First-principles data

compound  space group  functional  net magnetic moment [μB/atom]
TcCo2RuP2  Pmn21  DFT-r2SCAN  0.51